Computed values

LAK on r2SCAN geometries run on amorphous InGaZnO4 (a-InGaZnO4), Zn atom (bonded to 4 O; 2.01 Å from the defect) at an O vacancy holding one H (charge -1; as H on metal; the missing O was bonded to 1 Ga and 3 Zn; nearest metals Zn at 1.8 Å, Zn at 1.9 Å, Zn at 2.0 Å, Ga at 3.0 Å and In at 3.3 Å) (remark: such values missed their lab check; a learned potential made the glass; it may ionize in a larger cell; metals trap two of the electrons, and in HSE06 such forms are almost never as stable as charge +1) finished: ⁶⁷Zn quadrupole coupling C_Q (eQV_zz/h) = 25.5 MHz
HSE06 on r2SCAN geometries run on amorphous In-Ga-Zn oxide (In:Ga:Zn = 1:1:4), Zn atom (bonded to 4 O at 1.88 to 2.04 Å), defect-free, quenched sample 2 (remark: such values missed their lab check; a learned potential made the glass) finished: ⁶⁷Zn quadrupole coupling C_Q (eQV_zz/h) = 32.5 MHz
LAK on r2SCAN geometries run on amorphous In-Ga-Zn oxide (In:Ga:Zn = 1:1:2), Zn atom (bonded to 4 O; 3.39 Å from the defect) at interstitial H (charge -1; as H on metal; nearest metals Zn at 1.7 Å, In at 2.1 Å, Zn at 2.3 Å, Ga at 2.6 Å and In at 3.2 Å) (remark: such values missed their lab check; a learned potential made the glass; usually not the lowest form at this charge) finished: ⁶⁷Zn quadrupole coupling C_Q (eQV_zz/h) = -7.8 MHz
r2SCAN meta-GGA run on amorphous In-Ga-Zn-O (In:Ga:Zn = 2:1:2), Zn atom (bonded to 5 O; 3.85 Å from the defect) at an O vacancy (charge +2; the missing O was bonded to 1 In, 1 Ga and 1 Zn; nearest metals Zn at 2.3 Å, Ga at 2.7 Å, In at 3.0 Å, In at 3.1 Å and Ga at 3.4 Å) (remark: such values missed their lab check; a learned potential made the glass) finished: ⁶⁷Zn quadrupole coupling C_Q (eQV_zz/h) = -22.6 MHz, quadrupolar asymmetry parameter ηQ = 0.81
HSE06 on r2SCAN geometries run on amorphous In-Ga-Zn-O (In:Ga:Zn = 5:1:3), Zn atom (bonded to 4 O; 3.63 Å from the defect) at an O vacancy holding two H (charge 0; as two H on metals; the missing O was bonded to 3 In and 1 Ga; nearest metals Ga at 1.9 Å, In at 2.3 Å, In at 2.3 Å, In at 2.4 Å and In at 3.5 Å) (remark: such values missed their lab check; a learned potential made the glass) finished: ⁶⁷Zn quadrupole coupling C_Q (eQV_zz/h) = 31.2 MHz
LAK on r2SCAN geometries run on amorphous In-Ga-Zn-O (In:Ga:Zn = 2:1:1), Zn atom (neighbours O at 1.86, 1.87 and 1.89 Å; nearest metal Zn at 3.18 Å; 2.5 Å from the defect) at interstitial H (charge +1; as a hydroxyl; nearest metals Zn at 2.5 Å, In at 2.6 Å, In at 2.7 Å, In at 2.9 Å and In at 3.2 Å) (remark: such values missed their lab check; a learned potential made the glass) finished: ⁶⁷Zn quadrupole coupling C_Q (eQV_zz/h) = 52.3 MHz, quadrupolar asymmetry parameter ηQ = 0.11
r2SCAN meta-GGA run on amorphous In-Ga-Zn-O (In:Ga:Zn = 3:1:2), Zn atom (neighbours O at 1.90, 1.91 and 2.04 Å; H at 1.68 Å; nearest metal Zn at 2.92 Å; 1.68 Å from the defect) at an O vacancy holding one H (charge -1; as H on metal; the missing O was bonded to 3 In and 1 Zn; nearest metals Zn at 1.7 Å, In at 2.1 Å, In at 2.4 Å, In at 2.5 Å and In at 3.5 Å) (remark: such values missed their lab check; a learned potential made the glass; it may ionize in a larger cell; metals trap two of the electrons, and in HSE06 such forms are almost never as stable as charge +1) finished: ⁶⁷Zn quadrupole coupling C_Q (eQV_zz/h) = -19.1 MHz, quadrupolar asymmetry parameter ηQ = 0.77
LAK on r2SCAN geometries run on amorphous In-Zn-O with In:Zn = 1:3, Zn atom (bonded to 4 O and 1 H; to 4 O without the defect; 2.14 Å from the defect) at an O vacancy holding one H (charge -1; as H on metal; the missing O was bonded to 1 In and 3 Zn; nearest metals Zn at 1.5 Å, Zn at 1.8 Å, In at 2.0 Å, Zn at 2.5 Å and Zn at 3.1 Å) (remark: such values missed their lab check; a learned potential made the glass; it may ionize in a larger cell; metals trap two of the electrons, and in HSE06 such forms are almost never as stable as charge +1) finished: ⁶⁷Zn quadrupole coupling C_Q (eQV_zz/h) = 24.2 MHz
LAK on r2SCAN geometries run on amorphous In-Ga-Zn-O (In:Ga:Zn = 1:3:6), Zn atom (bonded to 4 O at 1.86 to 2.28 Å), melt-quench model no. 1, without defects (remark: such values missed their lab check; a learned potential made the glass) finished: ⁶⁷Zn quadrupole coupling C_Q (eQV_zz/h) = 45.0 MHz
HSE06 on r2SCAN geometries run on amorphous Ga-Zn oxide (Ga:Zn = 1:1), Zn atom (bonded to 4 O and 1 H; to 4 O without the defect; 1.86 Å from the defect) at interstitial H (charge -1; as H on metal; nearest metals Zn at 1.6 Å, Zn at 1.9 Å, Ga at 2.2 Å, Ga at 3.0 Å and Ga at 3.1 Å) (remark: such values missed their lab check; a learned potential made the glass; usually not the lowest form at this charge) finished: ⁶⁷Zn quadrupole coupling C_Q (eQV_zz/h) = 16.0 MHz
r2SCAN with semicore states run on amorphous In-Zn oxide (In:Zn = 1:1), Zn atom (bonded to 4 O at 1.95 to 2.02 Å), defect-free, quenched sample 2 (remark: such values missed their lab check; a learned potential made the glass; the sign means little, as η is near 1) finished: ⁶⁷Zn quadrupole coupling C_Q (eQV_zz/h) = -15.1 MHz
r2SCAN meta-GGA run on amorphous In-Ga-Zn-O (In:Ga:Zn = 2:1:3), Zn atom (bonded to 3 O at 1.87 to 1.93 Å), melt-quench model no. 1, without defects (remark: such values missed their lab check; a learned potential made the glass) finished: ⁶⁷Zn quadrupole coupling C_Q (eQV_zz/h) = 53.8 MHz, quadrupolar asymmetry parameter ηQ = 0.30
r2SCAN with semicore states run on amorphous In-Zn-O with In:Zn = 1:2, Zn atom (bonded to 4 O at 1.89 to 2.04 Å), melt-quench model no. 1, without defects (remark: such values missed their lab check; a learned potential made the glass) finished: ⁶⁷Zn quadrupole coupling C_Q (eQV_zz/h) = -18.8 MHz
r2SCAN meta-GGA run on amorphous In-Zn-O with In:Zn = 1:5, Zn atom (bonded to 5 O; to 4 O without the defect; 3.23 Å from the defect) at an O vacancy (charge +2; the missing O was bonded to 3 In; nearest metals In at 2.1 Å, In at 2.3 Å, In at 2.9 Å, Zn at 2.9 Å and Zn at 3.1 Å) (remark: such values missed their lab check; a learned potential made the glass; includes a lasting rearrangement of the glass) finished: ⁶⁷Zn quadrupole coupling C_Q (eQV_zz/h) = 10.6 MHz, quadrupolar asymmetry parameter ηQ = 0.53
r2SCAN meta-GGA run on amorphous In-Ga-Zn-O (In:Ga:Zn = 5:1:6), Zn atom (bonded to 4 O; 3.88 Å from the defect) at an O vacancy holding two H (charge 0; as two H on metals; the missing O was bonded to 1 In, 1 Ga and 1 Zn; nearest metals Zn at 1.9 Å, Ga at 1.9 Å, In at 2.3 Å, Zn at 3.4 Å and Zn at 3.5 Å) (remark: such values missed their lab check; a learned potential made the glass) finished: ⁶⁷Zn quadrupole coupling C_Q (eQV_zz/h) = 34.6 MHz, quadrupolar asymmetry parameter ηQ = 0.72
r2SCAN meta-GGA run on amorphous In-Ga-Zn-O (In:Ga:Zn = 1:3:2), Zn atom (bonded to 4 O; 2.91 Å from the defect) at interstitial H (charge +1; as a hydroxyl; nearest metals Zn at 2.4 Å, In at 2.5 Å, In at 2.8 Å, Ga at 2.9 Å and Zn at 2.9 Å) (remark: such values missed their lab check; a learned potential made the glass) finished: ⁶⁷Zn quadrupole coupling C_Q (eQV_zz/h) = 18.9 MHz, quadrupolar asymmetry parameter ηQ = 0.46